Computed values

Compound & Space group & System & Functional & Remark & Result \\
\hline
rhombohedral ordered Cd$_{0.5}$Zn$_{0.5}$Se$_{0.5}$Te$_{0.5}$ & R3m & (10-10) plane strained biaxially by -0.8% & PET-OMAD-S (machine-learned potential) & - & E$_{strained}$ − E$_{unstrained}$ 0.935 meV per atom; direction-averaged in-plane stress σ$_{ip}$ (positive for tension) -0.653 GPa \\
CuPN2 & I-42d & +0.75% uniaxial strain along [110] & PET-OMat-S (machine-learned potential) & - & E$_{strained}$ − E$_{unstrained}$ 0.351 meV per atom; σ (uniaxial, tension positive) 1.650 GPa \\
tetragonal AlB$_{3}$N$_{4}$ & P-4m2 & +3% strain along the [110] axis, no transverse cell relaxation & PET-OMat-S (machine-learned potential) & - & E$_{strained}$ − E$_{unstrained}$ 10.53 meV per atom; σ (uniaxial, tension positive) 16.15 GPa \\
tetragonal Ga$_{2}$BAs$_{3}$ & I-4m2 & +3% biaxial strain in (001), no Poisson relaxation & DFT (PBEsol) & - & E$_{strained}$ − E$_{unstrained}$ 18.79 meV per atom; direction-averaged in-plane stress σ$_{ip}$ (positive for tension) 5.109 GPa \\
ZrS2Br2 & C2/m & -1% biaxial strain in the (001) plane & rVV10 & - & E$_{strained}$ − E$_{unstrained}$ 1.360 meV per atom; direction-averaged in-plane stress σ$_{ip}$ (positive for tension) -0.832 GPa \\
monoclinic ordered Cs$_{0.5}$Rb$_{0.5}$HS & Pm & +1.5% biaxial strain in (100), no Poisson relaxation & DFT (PBEsol) & - & E$_{strained}$ − E$_{unstrained}$ 1.104 meV per atom; direction-averaged in-plane stress σ$_{ip}$ (positive for tension) 0.414 GPa \\
monoclinic BiSbV$_{2}$O$_{8}$ & P2 & +4.5% biaxial strain in (100), no Poisson relaxation & BEEF-vdW & - & E$_{strained}$ − E$_{unstrained}$ 8.385 meV per atom; direction-averaged in-plane stress σ$_{ip}$ (positive for tension) 1.855 GPa \\
tetragonal AlGa$_{2}$PAs$_{2}$ & I-4m2 & (001) plane strained biaxially by -0.8% & PET-OMAD-S (machine-learned potential) & - & E$_{strained}$ − E$_{unstrained}$ 0.909 meV per atom; direction-averaged in-plane stress σ$_{ip}$ (positive for tension) -0.842 GPa \\
hexagonal ordered KSe$_{0.5}$S$_{0.5}$ & P6$_{3}$mc & (0001) plane strained biaxially by +1.5% & DFT (LDA) & - & E$_{strained}$ − E$_{unstrained}$ 2.180 meV per atom; direction-averaged in-plane stress σ$_{ip}$ (positive for tension) 0.817 GPa \\
tetragonal CoFeTa$_{4}$ & I422 & [110]–[001] shear strain: +1.5% & EAM (force field) & - & E$_{strained}$ − E$_{unstrained}$ 0.580 meV per atom; shear stress τ 0.811 GPa \\
Ag2HgGeSe2Te2 & Fmm2 & +3% uniaxial strain along [100] & r²SCAN+D3(BJ)-ATM & - & E$_{strained}$ − E$_{unstrained}$ 2.247 meV per atom; σ (uniaxial, tension positive) 0.793 GPa \\
tetragonal Zn$_{4}$CsP$_{3}$ & P4/mmm & uniaxially strained by -1.2% along [001] & PBEsol+D3(BJ) & - & E$_{strained}$ − E$_{unstrained}$ 0.470 meV per atom; σ (uniaxial, tension positive) -0.579 GPa \\
triclinic BeCdGeOS$_3$ & P1 & -1% biaxial strain in the (010) plane & DFT (r2SCAN) & - & E$_{strained}$ − E$_{unstrained}$ 1.340 meV per atom; direction-averaged in-plane stress σ$_{ip}$ (positive for tension) -1.153 GPa \\
tetragonal Ag$_{2}$TeI$_{4}$ & I4/m & (100) plane strained biaxially by -1.6% & DFT (r2SCAN) & - & E$_{strained}$ − E$_{unstrained}$ 1.771 meV per atom; direction-averaged in-plane stress σ$_{ip}$ (positive for tension) -0.484 GPa \\
rhombohedral SnCdLi$_{2}$Br$_{6}$ & R3 & (10-10) plane strained biaxially by +1.5% & DFT (r2SCAN) & - & E$_{strained}$ − E$_{unstrained}$ 1.495 meV per atom; direction-averaged in-plane stress σ$_{ip}$ (positive for tension) 0.572 GPa \\
tetragonal Sr$_{2}$OPo & P4/nmm & [001]–[110] shear strain: +3% & DFT (PBEsol) & - & E$_{strained}$ − E$_{unstrained}$ 1.124 meV per atom; shear stress τ 0.444 GPa \\
monoclinic ordered Cs$_{0.25}$Rb$_{0.25}$K$_{0.5}$CdAs & C2/m & uniaxially strained by -1.2% along [001] & DFT (PBEsol) & - & E$_{strained}$ − E$_{unstrained}$ 0.873 meV per atom; σ (uniaxial, tension positive) -0.781 GPa \\
rhombohedral germanium carbide (GeC) & R-3m & -1.5% biaxial strain in (0001), no Poisson relaxation & GFN1-xTB (tight binding) & - & E$_{strained}$ − E$_{unstrained}$ 6.804 meV per atom; direction-averaged in-plane stress σ$_{ip}$ (positive for tension) -5.846 GPa \\
ZnV2O6 & C2 & +0.75% biaxial strain in the (100) plane & DFT (PBEsol) & - & E$_{strained}$ − E$_{unstrained}$ 0.679 meV per atom; direction-averaged in-plane stress σ$_{ip}$ (positive for tension) 1.095 GPa \\
MgCd2HgS4 & I-42m & +1% biaxial strain in the (001) plane & mBEEF & - & E$_{strained}$ − E$_{unstrained}$ 0.688 meV per atom; direction-averaged in-plane stress σ$_{ip}$ (positive for tension) 0.525 GPa \\
stannite-type SnHgCu$_{2}$S$_{4}$ & - & uniaxially strained by +2% along [110] & N12 & - & E$_{strained}$ − E$_{unstrained}$ 1.806 meV per atom; σ (uniaxial, tension positive) 1.506 GPa \\
monoclinic BiLu$_{2}$AsO$_{8}$ & C2 & (001) plane strained biaxially by +1.2% & DFT (PBEsol) & doubtful: the cells may differ in a second way, such as a distortion that only some of them made, so their differences needn't come from the stated change & E$_{strained}$ − E$_{unstrained}$ 0.975 meV per atom; direction-averaged in-plane stress σ$_{ip}$ (positive for tension) 1.183 GPa \\
tetragonal GaIn$_{2}$P$_{3}$ & I-4m2 & (001) plane strained biaxially by -1.5% & mBEEF & - & E$_{strained}$ − E$_{unstrained}$ 3.802 meV per atom; direction-averaged in-plane stress σ$_{ip}$ (positive for tension) -1.954 GPa \\
zinc-blende CdTe & F-43m & +4.5% uniaxial strain along [110] & DFT (r2SCAN) & - & E$_{strained}$ − E$_{unstrained}$ 8.253 meV per atom; σ (uniaxial, tension positive) 1.655 GPa \\